At the DFT-r2SCAN level, trigonal Ti2VCrSi8 in P3_221, no. 154 shows a maximum local magnetic moment of 0.41 Bohr magnetons, a magnetization of 0.04 T, an abs((N_↑ − N_↓)/(N_↑ + N_↓)) at E_F of 4 % and a lowest energy among non-FM spin configurations, referenced to FM of 4 meV per magnetic atom.
According to DFT-r2SCAN, the (130) orthorhombic BaLu2O4 surface in Cmcm, no. 63 has a valence band maximum below the vacuum level of 4.1 eV.
At the DFT-r2SCAN level, the (010) orthorhombic LaNb2O6 surface in Pmma, no. 51 shows a ΔE_ads of undissociated H2 at the r²SCAN level of -0.39 eV.
According to DFT-r2SCAN, orthorhombic TbAgSe2 in Pnma, no. 62 has a compression modulus of 53 GPa.
According to HSE06, as a correction to r2SCAN, the (201) orthorhombic LaHfTaO6 surface in P2_12_12_1, no. 19 (against: GaAs) has an ionization potential from the HSE06 hybrid functional of 7.14 eV and a depth of the HSE06 conduction band minimum below the vacuum level of 1.48 eV.
According to DFT-r2SCAN, the (100) orthorhombic Zn7CrTa16O48 surface in Cmmm, no. 65 (remark: may be polar) has a surface energy γ of 1.1 J/m2.
At the r2SCAN+rVV10 level, orthorhombic Na2MgCl4 in Pbam, no. 55 shows a compression modulus of 32 GPa.
According to DFT-r2SCAN, Hf2BSb in P63/mmc has a compression modulus of 132 GPa.
According to DFT-r2SCAN, monoclinic CaGa2O4 (calcium gallate) in P2_1/m, no. 11 has a compression modulus of 151 GPa.
According to HSEsol, orthorhombic Li3NbSe4 in Pna2_1, no. 33 has a volume of 24 Å3/atom.
According to r2SCAN+rVV10, Sr2AlHF6 in Pnma has a rigidity modulus of 19 GPa and an E-modulus of 52 GPa.
At the DFT-HSE06 level, Bi14O20(SO4) in Cm shows a computed direct band gap of 4.08 eV, a bandgap calculated with spin–orbit coupling (SOC) of 3.66 eV, a D_calc of 8.31 g/cc and a ΔE vs. competing phases of -18 meV atom⁻¹.
At the derived from HSE06, and from the study of doping limits (r2SCAN, against HSE06's band edges) level, AgMg2InS4 in Pmn21 shows a doping-limit window width of 1.27 eV.
According to evGW0 from r2SCAN, nitronium nitrate (dinitrogen pentoxide) has an evGW0 direct band gap of 6.29 eV.
At the r2SCAN+D4 level, ScCl2 in P63/mmc shows an E_f of -2.3 eV atom⁻¹.
At the HSE06+D3 level, monoclinic HgCdZn(SH)S2Cl in Pm, no. 6 shows an E_f of -0.6 eV atom⁻¹.